GGA-PBEsol predicts that Sc2Tl2SSe3 (P3m1, no. 156) has a C13 of 33.00 GPa, a C33 of 99.80 GPa, a C44 of 29.16 GPa, a Poisson's ratio (Voigt–Reuss–Hill average) of 0.263, a polycrystalline P-wave velocity of 3.684 km/s and a polycrystalline shear wave velocity of 2.088 km/s.
rev-vdW-DF2 predicts that BeC2 (P42/mnm) has a ΔHf of 0.72 eV/atom.
DD-PBE0 gives PbSiO4 (P222_1, no. 17) a calculated minimum vertical band gap of 4.452 eV.
r²SCAN gives BaCa8As2P4 (P1, no. 1) a ΔHf of -1.33 eV/atom.
LC-ωPBE predicts that In6NP2As3 (P3m1, no. 156) (-1% (0001) biaxial strain) has a mean atomic volume of 23.6 A^3/atom.
AM05 predicts that BAl3P3Sb (Pmm2, no. 25) has a ΔHf of -0.10 eV/atom.
GGA-PBEsol predicts that Ca3Ag (Pm-3m, no. 221) has a mean atomic volume of 30.6 A^3/atom.
B1WC predicts that In2Al2AsSb3 (P3m1, no. 156) has a calculated E_gap of 0.45 eV.
PET-OMat-S (machine-learned potential) predicts that TaCrC (P3m1, no. 156) ((11-20) in-plane biaxial strain of +1.5%, no out-of-plane cell relaxation) has a strain energy Es of 9.096 meV/atom and an average in-plane stress (tensile positive) of 7.592 GPa.
GGA-PBEsol gives SnTiGe2Te2 (P4mm, no. 99) (uniaxial strain ∥ [001]: -1.2%) a mean transverse strain ε_trans of 0.353 %.
r2SCAN+D3(BJ) predicts that Zr3S3SeTe2 (Cm, no. 8) (remark: without LO-TO splitting) has an ω_max(Γ) of 335 cm⁻¹.
MACE-MPA-0 (machine-learned potential) gives Al5P4Sb (Cm, no. 8) a K0 of 87 GPa.
HSE predicts that Ag2CuAl3 (Pm) has a mean atomic volume of 15.8 A^3/atom.
r²SCAN predicts that Sc2IrCu (Fm-3m, no. 225) (+2.4% (110) biaxial strain) has a D(E) averaged from about 0.2 eV below to about 0.2 eV above EF of 0.562 states/eV per atom, an avg. Fermi velocity vF of 4.988 10⁵ m/s, a strain energy Es of 11.44 meV/atom and an average in-plane stress (tensile positive) of 4.521 GPa.
GGA-PBEsol predicts that Ag2CuSbTe4 (I-42m, no. 121) (uniaxially strained by +2% along [100], zero transverse strain) has a D(E) averaged from about 0.2 eV below to about 0.2 eV above EF of 0.464 states/eV per atom, a strain energy Es of 2.311 meV/atom and a σ (uniaxial, tension positive) of 1.191 GPa.
MACE-MPA-0 (machine-learned potential) gives L21 ZrPd2Al a frequency of the lowest Γ-point optical mode (negative values denote imaginary frequencies) of 90.57 cm⁻¹.
GGA-PBEsol gives L12 FePd3 (Pm-3m, no. 221) (+3% (110) biaxial strain) a frequency of the lowest Γ-point optical mode (negative values denote imaginary frequencies) of 111.8 cm⁻¹.
GGA-PBEsol gives Cs2SnCl4I2 (I4/mmm) (remark: doubtful) an εs of 8.1.
rSCAN predicts that W2Co3Al (Cmmm, no. 65) has a D(E) averaged from about 0.2 eV below to about 0.2 eV above EF of 0.655 states/eV per atom.
optB88-vdW gives ZnHfO3 (Pnma) a mean atomic volume of 11.5 A^3/atom.
HSE12s gives ScAuAg (I4mm, no. 107) (uniaxial strain ∥ [110]: -1%) a calculated E_gap of 0.00 eV.
rev-vdW-DF2 gives BaSrBiBr (R-3m, no. 166) a ΔHf of -1.53 eV/atom.
HSE gives VCr2 (Fd-3m, no. 227) a frequency of the lowest Γ-point optical mode (negative values denote imaginary frequencies) of 211.7 cm⁻¹.
GGA-PBEsol predicts that RuLiZn2 (P4/mmm, no. 123) has a C33 of 176.4 GPa, a C44 of 108.8 GPa, a ħω_p (directional average) of 5.611 eV, a Drude plasma frequency for light polarized in the basal plane of 6.022 eV, a c-axis unscreened plasma energy of 4.680 eV and a directionally averaged resistivity–mean free path product of 9.907 10⁻¹⁶ Ω m².
r²SCAN gives MoAs (P63/mmc) a D(E) averaged from about 0.2 eV below to about 0.2 eV above EF of 0.458 states/eV per atom.
LDA gives GaBP2 (R3m) (remark: doubtful: the gap is so narrow that the bands may be inverted) a harmonic mean of the directional hole effective masses of 0.259 m_e.
r²SCAN gives V2GaN (R-3m, no. 166) a ρλ perpendicular to the c-axis of 7.442 10⁻¹⁶ Ω m² and a bulk resistivity × MFP, c direction of 6.780 10⁻¹⁶ Ω m².
r²SCAN predicts that SrPdPt2O6 (Cmmm) (+4.5% biaxial strain in the (100) plane) has a d_max from Pd to its first coordination shell of 2.061 Å and an out-of-plane strain ε⊥ for the (100) orientation of -3.401 %.
HSE06+D3(BJ) gives WMo3SSe7 (P3m1, no. 156) (under 3 GPa pressure) a mean atomic volume of 17.8 A^3/atom.
r²SCAN gives LuAlNb2O8 (Cm) an εs of 17.3.
HSE gives In2BiSe (R-3m) a Debye temperature from elastic constants of 149.8 K.
SCAN+rVV10 predicts that La2InSn (P4/mmm, no. 123) has a ΔHf of -0.78 eV/atom.